formula; symmetry; system; theory; remark; result
V6MnCo; Cmmm; -0.75% biaxial strain in the (010) plane; DFT-r2SCAN; -; "N(E) within ~0.4 eV of EF 0.833 states/eV per atom; strain energy per atom 1.949 meV/atom; mean biaxial stress (tension positive) -3.465 GPa"
NbMoSe4; P-3m1; +1.5% uniaxial strain along [11-20]; TM; -; N(E) within ~0.4 eV of EF 0.396 states/eV per atom
NbW2MoS8; No. 156; -; GFN1-xTB (tight binding); doubtful: it relaxed to a cell whose proportions differ from the given one's by over 8%; N(E) within ~0.4 eV of EF 0.264 states/eV per atom
Rh2CoBi; No. 139; spins up-up-down; HSE12s; -; "N(E) within ~0.4 eV of EF 0.271 states/eV per atom; spin polarization around the Fermi energy -2.32 %; max. atomic spin moment ms 2.569 μB"